Calculated properties

anti-K2NiF4-type Ca4P2O, (110) plane strained biaxially by +2.25%, remaining dimensions unchanged by rev-vdW-DF2 => average electron effective mass 0.28 m0
trigonal In1 N3 Sc1 Y1 in P3m1, No. 156, -3% strain along the [0001] axis, no transverse cell relaxation by DFT-PBEsol => average electron effective mass 0.47 m0